MnFe3B2 [Fmm2, no. 42] by DFT-LDA => net moment 0.53 μB/atom
Fe2PtPd (100) [I4/mmm, no. 139], t_film = 5.7 Å by DFT (PBEsol) => net moment 1.73 μB/atom
MoNiSi (110) [F-43m, no. 216], t_film = 7.8 Å by DFT (PBEsol) => net moment 0.17 μB/atom
TiAu3 (100) [I4/mmm, no. 139], t_film = 6.4 Å by DFT (PBEsol) => net moment 0.00 μB/atom
Mg2Cr2P2BrCl [Cmm2, no. 35] by RPBE => net moment 1.00 μB/atom
HfVSe4 [P2/m, no. 10], two-dimensional crystal, thickness of 2 layers by DFT (PBE) => net moment 0.19 μB/atom
FePd2Ni4 [C2/m, no. 12] by DFT (r2SCAN) => net moment 0.93 μB/atom
CoFe, (001) film, about 8 Å thick ({110} on the underlying cubic axes), with Ru for the outermost Fe by DFT (PBE) => net moment 1.86 μB/atom
Ti3Cr2N5 (100) [C2/m, no. 12], t_film = 12.6 Å by DFT (PBEsol) => net moment 0.40 μB/atom
manganese monoselenide [Fm-3m, no. 225] by DFT (PBE) => net moment 2.08 μB/atom
Mn2FeO6 [Cmce], sheet, 1 layer by PBE+D3(BJ) (remark: not the ground state) => net moment 0.89 μB/atom
NiAs-type chromium monoantimonide (11-20), t_film = 6.0 Å by DFT (PBE) => net moment 1.53 μB/atom
CdMnCl4, two-dimensional crystal by rSCAN => net moment 0.83 μB/atom
PdCo3Ni3AgIn4 [Pm] by DFT-LDA => net moment 0.31 μB/atom
VSeTe [P-3m1, no. 164], two-dimensional crystal, thickness of 3 layers by DFT (r2SCAN) => net moment 0.33 μB/atom
Li6VCl8 [Fm-3m, no. 225] by DFT (r2SCAN) => net moment 0.20 μB/atom